Calculations on Br6C6 [No. 14] with r2SCAN+D3(BJ) yield an average Br-site bond length (first coordination sphere) of 1.881 Å.
Calculations on Br6NO2P [No. 12] with rev-vdW-DF2 yield an average Br-site bond length (first coordination sphere) of 2.399 Å.
Calculations on BrOSc [No. 12] with r2SCAN+D3(BJ) yield an average Br-site bond length (first coordination sphere) of 3.450 Å.
With HSE06+D3, we obtain for Br4Si [No. 15] an average Br-site bond length (first coordination sphere) of 2.190 Å.
Calculations on Br3CdLi [No. 12] with r2SCAN+D3(BJ) yield an average Br-site bond length (first coordination sphere) of 2.651 Å.
With r2SCAN+D3(BJ), we obtain for Br8C10 [No. 14] an average Br-site bond length (first coordination sphere) of 1.885 Å.
With rVV10, we obtain for BrC6I2N3O6 [No. 5] an average Br-site bond length (first coordination sphere) of 1.896 Å.